First-principles data

Task: estimate the r²SCAN result for a F atom occupying an O site (FO) in La2Hf2O7 glass (averaged over sites, E_F = E_VBM, relative to F2 and O2 molecules) (remark: the same calculation in HSE06 failed its lab check; a learned potential made the glass).
Answer: formation energy (charge +1) -3.25 eV, formation energy (charge 0) 0.53 eV and formation energy (charge -1) 4.39 eV

Task: estimate the r²SCAN+rVV10 result for Si-Ba-Mg-O glass (cation ratio Si:Ba:Mg = 59:28:13) (remark: a learned potential made the glass).
Answer: electronic dielectric constant 2.63 and static dielectric constant 8.65

Task: estimate the HSE06 result for an interstitial B atom (B_i) in Zr2Al2O7 glass (mean of the individual site values) (remark: this method failed its lab check; a learned potential made the glass; only 2 of 6 sites gave a value).
Answer: effective correlation energy U (charge +2) -0.62 eV

Task: estimate the r²SCAN+rVV10 result for Sn-Si-Al-O glass (cation ratio Sn:Si:Al = 56:30:14) (remark: a learned potential made the glass; this method failed its lab check; its conductivities tend to be low).
Answer: Allen-Feldman thermal conductivity (600 K) 0.789 W/(m K)

Q: What does r²SCAN with HSE06's shift give for amorphous Si18Se82 (remark: a learned potential made the glass)?
A: The refractive index at 1550 nm is 2.333.

Task: estimate the r²SCAN+rVV10 result for Ta-Ti-Bi-O glass (cation ratio Ta:Ti:Bi = 50:32:18) (remark: a learned potential made the glass; this method failed its lab check; its conductivities tend to be low).
Answer: Allen-Feldman thermal conductivity at 300 K 0.730 W/(m K) and thermal diffusivity at 300 K 0.314 mm²/s

Q: What does r²SCAN+rVV10 give for Si40.9O13.6N45.5 glass (remark: a learned potential made the glass; this method failed its lab check; its conductivities tend to be low)?
A: The Allen-Feldman thermal conductivity (100 K) is 0.484 W/(m K), the Allen-Feldman thermal conductivity (150 K) is 0.792 W/(m K), the Allen-Feldman thermal conductivity (200 K) is 1.03 W/(m K), the Allen-Feldman thermal conductivity (250 K) is 1.22 W/(m K), the Allen-Feldman thermal conductivity (400 K) is 1.54 W/(m K) and the Allen-Feldman thermal conductivity (500 K) is 1.66 W/(m K).

Task: estimate the r²SCAN with HSE06's shift result for Zn-In-Ge-Si-O glass (cation ratio Zn:In:Ge:Si = 65:14:13:8) (remark: a learned potential made the glass).
Answer: refractive index at 633 nm 1.958

Q: What does HSE06 give for S on O's site in amorphous Al2O3 (mean over sites) (remark: this method missed its lab check; a learned potential made the glass; often inside a band)?
A: The vertical level above valence band (charge +1 to +2) is -0.66 eV, the vertical level below conduction band (charge +1 to +2) is 6.07 eV, the vertical level above valence band (charge 0 to +1) is -0.04 eV and the vertical level below conduction band (charge 0 to +1) is 5.50 eV.

Q: What does r²SCAN+rVV10 give for Si23.7Al13.9O50.5N11.9 glass (remark: a learned potential made the glass)?
A: The mean Born charge (Al) is 2.72 e, the mean Born charge (N) is -2.07 e, the mean Born charge (O) is -1.76 e and the mean Born charge (Si) is 3.20 e.

Q: What does r²SCAN with HSE06's shift give for amorphous In52Ga23Sn19Zn6 oxide (remark: a learned potential made the glass)?
A: The refractive index at 633 nm is 2.068.

Task: estimate the r²SCAN with HSE06's shift result for Te-As-Ge-Sb glass (25 at.% As, 7 at.% Ge and 6 at.% Sb, balance Te) (remark: a learned potential made the glass).
Answer: refractive index at 1550 nm 4.653

Task: estimate the r²SCAN+rVV10 result for Nb-Si-La-O glass (cation ratio Nb:Si:La = 63:24:13) (remark: a learned potential made the glass).
Answer: harmonic heat capacity (500 K) 0.585 J/(g K) and harmonic heat capacity (600 K) 0.609 J/(g K)

Q: What does r²SCAN+rVV10 give for Ge-Se-Si glass (32 at.% Se and 28 at.% Si, balance Ge) (remark: a learned potential made the glass)?
A: The density is 4.256 g/cm³, the Young's modulus is 58.332 GPa, the mean coordination is 3.360, the mean bond length is 2.411 Å and the formation energy is -0.037 eV/atom.

Q: What does r²SCAN give for N-Ta-Si glass (36 at.% Ta and 14 at.% Si, balance N) (remark: a learned potential made the glass)?
A: The Kubo-Greenwood resistivity at 300 K is 680 μΩ cm.

Task: estimate the r²SCAN with HSE06's shift result for Te-Ge-Ag glass (20 at.% Ge and 6 at.% Ag, balance Te) (remark: a learned potential made the glass).
Answer: refractive index at 1550 nm 4.860